Calculated properties

CuPdYMg (F-43m)
functional: DFT (LDA)
remark: doubtful: it includes the strain energy of another functional's geometry
ΔE_f: -0.46 eV atom⁻¹

Cs5AuI4 (I4/mmm)
functional: DFT (r2SCAN)
ΔE_f: -1.57 eV atom⁻¹

hexagonal CaH2, starting from the P63/mmc structure
functional: DFT (LDA)
ΔE_f: -0.71 eV atom⁻¹
experiment: CaH2 (orthorhombic, Pnma): formation enthalpy -181.5 kJ/mol

ZnPdRhHf (I-4m2)
functional: DFT (LDA)
ΔE_f: -0.78 eV atom⁻¹